[HSE06] scheelite-type ZrGeO4: a-axis lattice constant = 4.863 Å, cell parameter along the c axis = 10.55 Å, mass density = 6.065 g cm⁻³, average nearest-neighbour interatomic distance = 1.829 Å, minimum first-shell distance around O = 1.767 Å, first-shell O bond distance (max.) = 1.767 Å; vs experiment: a = 4.871, c = 10.57 Å (scheelite)
[r²SCAN] rhombohedral CdSnO3 in R-3c, (0001) biaxial strain, ε = +2%: a-axis lattice constant = 5.682 Å, cell parameter along the c axis = 13.58 Å, mass density = 7.326 g cm⁻³, average nearest-neighbour interatomic distance = 2.113 Å, minimum first-shell distance around Sn = 2.086 Å, first-shell Sn bond distance (max.) = 2.086 Å; vs experiment: unstrained CdSnO3 (perovskite type, Pnma): density = 7.615 g/cm³ (X-ray cell volume)
[r²SCAN] monoclinic In4Se3S2 in C2/m: a-axis lattice constant = 13.40 Å, b-axis lattice constant = 3.955 Å, cell parameter along the c axis = 9.833 Å, mass density = 5.649 g cm⁻³, average nearest-neighbour interatomic distance = 2.718 Å, conventional-cell β = 120.9 deg
[GGA-PBEsol] orthorhombic Mg4SSe2Te in Pmm2, at 2 gigapascals: a-axis lattice constant = 4.187 Å, b-axis lattice constant = 8.437 Å, cell parameter along the c axis = 5.822 Å, mass density = 3.349 g cm⁻³, average nearest-neighbour interatomic distance = 2.508 Å, mean bond length between the Mg site and its 4 nearest neighbours = 2.562 Å
[GGA-PBEsol] hexagonal W2Ir3Co3 in P-6m2, (11-20) biaxial strain, ε = +0.75%: a-axis lattice constant = 5.376 Å, cell parameter along the c axis = 4.216 Å, mass density = 17.76 g cm⁻³, average nearest-neighbour interatomic distance = 2.605 Å, minimum first-shell distance around Ir = 2.596 Å, first-shell Ir bond distance (max.) = 2.759 Å
[HSE06+D3] cubic Kr in Im-3m, at 4 gigapascals: a-axis lattice constant = 4.076 Å, mass density = 4.110 g cm⁻³, average nearest-neighbour interatomic distance = 3.530 Å, minimum first-shell distance around Kr = 3.530 Å, first-shell Kr bond distance (max.) = 3.530 Å, volumetric change = -39.05 %; vs experiment: Kr (solid, Fm-3m) at ambient pressure: density = 3.09 g/cm³ (solid, cryogenic)
[r²SCAN] orthorhombic BaCu4Se3 in Cmcm, (100) biaxial strain, ε = +1.5%: a-axis lattice constant = 4.063 Å, b-axis lattice constant = 15.31 Å, cell parameter along the c axis = 10.50 Å, mass density = 6.393 g cm⁻³, average nearest-neighbour interatomic distance = 2.528 Å, minimum first-shell distance around Cu = 2.387 Å
[r²SCAN] monoclinic GaB4AsSb4 in Cm, (001) biaxial strain, ε = -1.2%: a-axis lattice constant = 12.32 Å, b-axis lattice constant = 3.714 Å, cell parameter along the c axis = 9.292 Å, mass density = 6.006 g cm⁻³, average nearest-neighbour interatomic distance = 2.234 Å, minimum first-shell distance around As = 2.097 Å